First-principles data

BaBeSb2 [P4/nmm] | r2SCAN+rVV10 | E_form: -0.62 eV/atom
ScNiAl₅ [P4/mmm] | DFT (PBEsol) | minimum eigenvalue of the electron-phonon resistivity tensor ρe-ph at 300 K: 7.63 uOhm cm | resistivity anisotropy ρ_max/ρ_min: 2.35 | resistivity due to phonon scattering at 77 K, calculated with Ziman's formula: 0.85 uOhm cm | temperature coefficient of resistivity (TCR) due to electron-phonon scattering at 300 K: 0.40 % per K | electron momentum relaxation time at 300 K (Drude model): 20.6 fs | unscreened plasma energy ħω_p calculated with the PBEsol functional: 5.01 eV
SD-Li₂PO₂N | r2SCAN+rVV10 (remark: without LO-TO splitting) | highest phonon wavenumber at q = 0 (without LO–TO splitting): 1109 cm⁻¹
HfTaTc [Cmcm] | DFT (PBEsol) | total magnetic moment per atom: 0.00 Bohr magnetons per atom